DFT results

Calculations on Ti2FeAl [P4/mmm] with r2SCAN meta-GGA yield a mean net atomic charge of Ti from Bader analysis of 1.06 e, a mean net atomic charge of Fe from Bader analysis of -1.30 e and a mean net atomic charge of Al from Bader analysis of -0.82 e.
Calculations on LiNi4Al3 [P4/mmm] with r2SCAN meta-GGA yield a mean net atomic charge of Li from Bader analysis of 0.83 e, a mean net atomic charge of Ni from Bader analysis of -1.63 e and a mean net atomic charge of Al from Bader analysis of 1.89 e.
Calculations on Na2ZrMo3O12 [C2/c] with r2SCAN meta-GGA yield a mean net atomic charge of Na from Bader analysis of 0.91 e, a mean net atomic charge of Zr from Bader analysis of 2.74 e, a mean net atomic charge of Mo from Bader analysis of 2.76 e and a mean net atomic charge of O from Bader analysis of -1.07 e.
With r²SCAN+U, we obtain for Cr2OCl2 [Fddd] a mean net atomic charge of Cr from Bader analysis of 1.40 e, a mean net atomic charge of O from Bader analysis of -1.36 e and a mean net atomic charge of Cl from Bader analysis of -0.72 e.
With r2SCAN meta-GGA, we obtain for ordered Zr0.5Ti0.5Nb2 [P2/m] a mean net atomic charge of Zr from Bader analysis of 0.73 e, a mean net atomic charge of Ti from Bader analysis of 0.85 e and a mean net atomic charge of Nb from Bader analysis of -0.40 e.
Calculations on ZnIn2Ga [R3m] with r2SCAN meta-GGA yield a mean net atomic charge of Zn from Bader analysis of -0.11 e, a mean net atomic charge of In from Bader analysis of 0.17 e and a mean net atomic charge of Ga from Bader analysis of -0.22 e.
With r2SCAN meta-GGA, we obtain for YIrCu4 [F-43m] a mean net atomic charge of Y from Bader analysis of 1.70 e, a mean net atomic charge of Ir from Bader analysis of -1.10 e and a mean net atomic charge of Cu from Bader analysis of -0.15 e.
Calculations on ScMgAg4 [C2/m] with r2SCAN meta-GGA yield a mean net atomic charge of Sc from Bader analysis of 1.58 e, a mean net atomic charge of Mg from Bader analysis of 1.57 e and a mean net atomic charge of Ag from Bader analysis of -0.79 e.
With r2SCAN meta-GGA, we obtain for SrRhPt2Ga4 [R-3m] a mean net atomic charge of Sr from Bader analysis of 1.38 e, a mean net atomic charge of Rh from Bader analysis of -0.53 e, a mean net atomic charge of Pt from Bader analysis of -1.22 e and a mean net atomic charge of Ga from Bader analysis of 0.40 e.
With r²SCAN+rVV10, we obtain for KAgCd2Br6 [C2/c] a mean net atomic charge of K from Bader analysis of 0.84 e, a mean net atomic charge of Ag from Bader analysis of 0.50 e, a mean net atomic charge of Cd from Bader analysis of 1.04 e and a mean net atomic charge of Br from Bader analysis of -0.57 e.
With r²SCAN+rVV10, we obtain for Tl2SiS3 [P-1] a mean net atomic charge of Tl from Bader analysis of 0.63 e, a mean net atomic charge of Si from Bader analysis of 2.68 e and a mean net atomic charge of S from Bader analysis of -1.31 e.
Calculations on Sr4YS5 [I4/m] with r²SCAN+rVV10 yield a mean net atomic charge of Sr from Bader analysis of 1.46 e, a mean net atomic charge of Y from Bader analysis of 1.92 e and a mean net atomic charge of S from Bader analysis of -1.56 e.